[r2SCAN meta-GGA] BeSnP2 (I-42d) (remark: signs depend on the cell's orientation): piezoelectric strain coefficient (d14) = -0.8 pC/N, piezoelectric strain coefficient (d36) = -0.4 pC/N